hybrid DFT (HSE06) gives Ti<sub>2</sub>ZnGa<sub>3</sub> [P2/m] a DOS within ~0.4 eV of E<sub>F</sub> of 0.307 states/eV per atom.

hybrid DFT (HSE06) gives a Cd substitutional on Mg in Ca<sub>2</sub>MgCu<sub>2</sub> [P-3m1] (substituted fraction x = 1/6) (remark: doubtful) a DOS within ~0.4 eV of E<sub>F</sub> of 0.579 states/eV per atom.